{"compound": "PbI2 (plumbous iodide)", "space_group": "#8", "observed": "PbI2 (trigonal, P-3m1): formation enthalpy -175.5 kJ/mol (298 K)", "method": "DFT (PBE)", "E_form [eV/atom]": -0.60}
{"compound": "LaMo2Si2C", "space_group": "#123", "method": "DFT (r2SCAN)", "E_form [eV/atom]": -0.51}
{"compound": "GdHgSb2", "space_group": "#20", "method": "DFT (r2SCAN)", "E_form [eV/atom]": -0.62}
{"compound": "MgNiFe4O8", "space_group": "#160", "method": "r2SCAN+U", "E_form [eV/atom]": -1.82}
{"compound": "CsAlPoTe", "space_group": "#69", "method": "HSEsol", "E_form [eV/atom]": -0.83}
{"compound": "Mg2MnCrO6", "space_group": "#146", "method": "r2SCAN+U", "E_form [eV/atom]": -2.36}
{"compound": "KZnCrO3", "space_group": "#160", "method": "DFT (r2SCAN)", "E_form [eV/atom]": -1.96}
{"compound": "cubic perovskite CaNiH3", "method": "DFT (r2SCAN)", "E_form [eV/atom]": -0.52}